First-principles data

Formula  Case  Theory  Remark  Result
Pt2Si on Ga2AsSb(001)  -  r²SCAN with HSE06 band edges  this method failed a lab check: a barrier's change between two contacts on one III–V crystal; this method failed a lab check: a barrier's change between two nitrides or other such compounds on Si or Ge  φBn 0.12 eV; φBp 0.29 eV
P2Si2O9/4H-SiC gate stack  -  r²SCAN with hybrid band edges  a learned potential made the glass; this method failed a lab check: barrier for electrons  conduction band discontinuity (P2Si2O9 relative to 4H-SiC) 4.145 eV
Sb/InAs(001) contact  -  r²SCAN with HSE06 band edges  this method failed a lab check: a barrier's change between two contacts on one III–V crystal; this method failed a lab check: a barrier's change between two nitrides or other such compounds on Si or Ge  φBn -0.51 eV; φBp 0.76 eV
Co(0001)/single-layer SnS junction  -  r²SCAN+rVV10 with HSE06 band edges  the sheet didn't stay whole; this method failed a lab check: a barrier's change between two contacts, against spectra  φBn 0.90 eV; φBp 1.238 eV
monolayer TiS3 on Ag(100)  -  r²SCAN+rVV10 with HSE06 band edges  this method failed a lab check: a barrier's change between two contacts, against spectra  φBn 0.16 eV; φBp 0.955 eV
tetragonal TiGa3(001)/rhombohedral NaHF2(01-12)  -  r²SCAN+rVV10 with HSE06 band edges  this method failed a lab check: a barrier's change between two metals on one substrate  φBn 1.44 eV; φBp 7.97 eV
V(110)/zinc blende-type SiC(110) stack  -  r²SCAN+rVV10 with HSE06 band edges  -  φBn 0.42 eV
Hf2Ni/Ga2AsSb(001) contact  -  r²SCAN with HSE06 band edges  this method failed its lab check  φBn 0.09 eV; φBp 0.32 eV
Pm-3n Nb3Te(100) on P63mc GaN(11-20)  -  r²SCAN+rVV10 with HSE06 band edges  this method failed a lab check: a barrier's change between two metals on one substrate  φBn 1.15 eV; φBp 2.05 eV
Zr3In/Si(111) contact  -  r²SCAN with HSE06 band edges  this method failed its lab check  φBn 0.19 eV; φBp 0.93 eV
NiB/BP(001) contact  -  r²SCAN with HSE06 band edges  this method failed its lab check  φBn 1.17 eV; φBp 0.78 eV
Ni(111)/single-layer ZrS3 junction  -  r²SCAN+rVV10 with HSE06 band edges  the sheet didn't stay whole; this method failed a lab check: a barrier's change between two contacts, against spectra  φBn 0.223 eV; φBp 1.801 eV
Ti(0001)/YAlO3(100) stack  -  r²SCAN+rVV10 with HSE06 band edges  -  φBn 2.18 eV
Sn substituting for Si at the NiSi2(110)/Si(110) interface  1.59 x 10^14 cm^-2  r²SCAN  an idealized interface; this method failed its lab check  electron barrier height 0.28 eV; barrier height for hole injection from the contact 0.50 eV
tetragonal Sn(110)/orthorhombic Sb2Se3(100)  -  r²SCAN+rVV10 with HSE06 band edges  this method failed a lab check: a barrier's change between two metals on one substrate  φBn 0.17 eV; φBp 1.17 eV
VCoSi on In2AsP(110)  -  r²SCAN with HSE06 band edges  this method failed its lab check  φBn -0.06 eV; φBp 0.81 eV